Calculations on TaPd3 on SiGe(110) with DFT (r2SCAN) yield an interfacial energy per unit area (γ_int) of 0.16 J/m². Calculations on the H-terminated diamond(111)/TaRu interface with r²SCAN with HSE06 band edges (remark: this method failed its lab check) yield a Schottky barrier height for electrons of 4.05 eV and a Schottky barrier height for holes of 1.24 eV. With DFT (r2SCAN), we obtain for YB12 on 4H-SiC(0001) an interfacial energy per unit area (γ_int) of 1.54 J/m². With r²SCAN+rVV10 with HSE06 band edges, we obtain for Ta₄AlC₃(0001)/Mg₂Ge(111) (remark: this method failed a lab check: a barrier's change between two metals on one substrate) a Schottky barrier height for electrons of -0.18 eV and a Schottky barrier height for holes of 0.60 eV. Calculations on Pnma NiGe(001) on R-3c Cr2O3(01-12) with r²SCAN+rVV10 yield a smallest cross-interface atomic separation of 1.86 Å and a dipole-induced potential shift at the interface of -0.16 eV. With r²SCAN+rVV10, we obtain for P63cm GdInO3(10-10) on F-43m BP(100) a smallest cross-interface atomic separation of 1.33 Å and a dipole-induced potential shift at the interface of -1.64 eV. Calculations on Cr(100) on top of hexagonal NbN(101̄0) with r²SCAN+rVV10 yield a work of separation W_sep of 3.25 J/m², a smallest cross-interface atomic separation of 2.06 Å and a contact potential difference (CPD) of -1.83 eV. Calculations on Fd-3m Si(110) on F-43m SiGe(110), fit 2 with r²SCAN+rVV10 (remark: this method missed its lab check) yield a hole barrier from Si into SiGe of -0.38 eV and an electron barrier from SiGe into Si of -0.32 eV. Experimentally, the interface of Si with Si0.5Ge0.5 has a valence band offset of 360 meV (Si0.5Ge0.5's edge is the higher, film, strained, on unstrained Si (y = 0), error 60 meV, in situ x-ray photoemission) and a conduction band offset of 60 meV (in size, film, 298 K, superlattice layers thicker than critical thickness, approximate, I-V transport).